Calculated properties

As substituting for Cu in Cu2CdSiSe4 (Pmn21) (1 in 8) was studied in HSE (remark: doubtful: the result may have an error that comes from the set-up or the analysis), where its mean distance from the doped site to its 4 nearest neighbours equals 2.578 Å.
Within PBEsol+D3(BJ), a MgCd₃SSe₃(010) slab (Cm) (4.2 Å film) is found to have a calculated band gap of 2.58 eV.